AgInSe<sub>2</sub>O<sub>8</sub>(112) surface (space group C2/m, #12) / r2SCAN / E<sub>surf</sub>: 0.38 J m⁻²
RuCo<sub>3</sub>Sc<sub>2</sub>(10-10) surface (space group P6<sub>3</sub>/mmc, #194) / r2SCAN / adsorption energy of intact H<sub>2</sub>O (r²SCAN): -1.00 eV
Ti4PbC3 (space group P63/mmc), (0001) surface / r2SCAN / work function Φ: 4.74 eV
titanium orthosilicate (space group F-43m, #216) / HSE06 / calculated smallest valence-to-conduction band separation at the same k-point: 6.20 eV / theoretical density: 1.91 g cm⁻³ / decomposition energy (negative if stable): 36 meV/atom
Cd<sub>3</sub>Hg<sub>2</sub>SeS<sub>4</sub> (space group Cm, #8) / r2SCAN+rVV10 / theoretical density: 6.07 g cm⁻³ / decomposition energy (negative if stable): 25 meV/atom / cohesive energy: 2.59 eV/atom
Rh7Sn3 (space group C2/m) / RPBE (remark: −0.73 eV on another face) / E<sub>ads</sub>(H) − E<sub>ads</sub>(OH) (RPBE): -1.01 eV
calcium tungstate (space group P2/c, #13) / r2SCAN+U / magnetic moment: 0.00 μB/atom
kesterite ZnAg<sub>2</sub>GeS<sub>4</sub> / DD-r2SCANH with spin-orbit coupling / calculated E<sub>gap</sub>: 2.47 eV [experiment: ZnAg2GeS4 (tetragonal, I-42m): band gap 2.5 eV]
Sn<sub>2</sub>Cu<sub>5</sub>Te<sub>7</sub> (space group C2, #5) / r2SCAN / G-modulus: 22 GPa / modulus of elasticity in tension: 57 GPa
ZrSr<sub>6</sub>O<sub>8</sub> (space group Fm-3m, #225) / r2SCAN+rVV10 / magnetic moment: 0.00 μB/atom
La<sub>5</sub>Si<sub>4</sub>(103) surface (space group P4<sub>1</sub>2<sub>1</sub>2, #92) / r2SCAN / work function Φ: 2.80 eV
CdCuAgSiSe<sub>4</sub> (space group I-4, #82) / HSE06 / calculated smallest valence-to-conduction band separation at the same k-point: 1.41 eV
MgHgS2 (space group P-4m2) / DD-RSH-CAM with spin-orbit coupling / calculated E<sub>gap</sub>: 2.67 eV
MgSnAs<sub>2</sub>O<sub>8</sub> (space group C2/m, #12) / r2SCAN, with faces that a learned potential relaxed and DFT didn't / formation energy of a 5 nm nanoparticle from MLIP-relaxed slabs (no DFT relaxation): -1.663 eV/atom
La2Pd3Au4 (space group Cmcm), (110) surface / r2SCAN / E<sub>surf</sub>: 1.21 J m⁻²
Bi<sub>8</sub>Ga<sub>15</sub>AuP<sub>8</sub> (space group C2, #5) / r2SCAN+rVV10 / theoretical density: 6.56 g cm⁻³ / decomposition energy (negative if stable): 113 meV/atom / cohesive energy: 3.23 eV/atom / N(E<sub>F</sub>): 0.18 per eV per atom
samarium dihydride (space group Fm-3m, #225) / r2SCAN (remark: 4f levels left out) / calculated E<sub>gap</sub>: 0.00 eV
antiperovskite Y3TlC (space group Pm-3m) / r2SCAN+rVV10 / surface energy of the most stable facet and termination: 1.12 J m⁻² / electron work function for the energetically most favorable surface orientation and termination: 3.12 eV
Zr<sub>2</sub>CAs (space group P6<sub>3</sub>/mmc, #194) / r2SCAN / volume: 16.5 A^3/atom
VZrGe (space group I4/mmm, #139) / r2SCAN / calculated E<sub>gap</sub>: 0.00 eV
Sm3GaO6 (space group Cmc21) / G0W0@r2SCAN (remark: 4f levels left out) / bandgap calculated with G0W0: 5.86 eV
NiTaP<sub>2</sub>(001) surface (space group Pnma, #62) / the study of adsorption in HSE06+D4 (starting from r2SCAN's structures) / HSE06-D4 adsorption energy of COOH: -1.21 eV / E<sub>ads</sub>(COOH) − E<sub>ads</sub>(HCOO) (HSE06+D4): 0.27 eV / HSE06-D4 adsorption energy of HCOO: -1.48 eV
IrNi<sub>2</sub>Sc<sub>3</sub>(01-14) surface (space group P-3m1, #164) / r2SCAN+rVV10 / work function Φ: 3.86 eV
Nb<sub>2</sub>Si(312) surface (space group I4/mcm, #140) / r2SCAN / E<sub>surf</sub>: 2.58 J m⁻²